Simulation summary

crystal	case	method	remark	result
reaction 5 Mo(N(CH3)2)4(g) + 3/2 Si2H6(g) → Mo5Si3(s) + 29/2 HN(CH3)2(g) + 11/2 CH3NCH2(g)	-	r2SCAN+rVV10//rev-vdW-DF2	this method missed its lab check, putting depositions too far uphill	electronic reaction energy ΔE<sub>r</sub> -5.38 eV; thermodynamic driving force as ΔG of reaction at 200 °C, each gas at 1 bar -14.82 eV; thermodynamic driving force as ΔG of reaction at 300 °C, each gas at 1 bar -16.84 eV; thermodynamic driving force as ΔG of reaction at 400 °C, each gas at 1 bar -18.82 eV
hydroxyl-covered monoclinic HfO<sub>2</sub>(001) with a bridging OH density of 7.6 × 10¹⁴ cm⁻²	O atom (bonded to C, and to Hf of the surface) of intact adsorbed acetylacetone (enol), θ = 0.95 nm⁻²	HSE06 ΔSCF on r2SCAN+rVV10 geometries	its lab check passed, but had no case like this; at best metastable, as a reacted form is lower	O 1s core ionization energy (relative to the vacuum level of the surface with no adsorbate, calibrated using one experimental peak) 536.92 eV; ΔBE(O 1s) vs. the substrate peak 1.61 eV